GeNiPtSi [Pm], at 5 GPa
functional: PET-OMat-S (machine-learned potential)
atomic volume: 14.1 Å^3/atom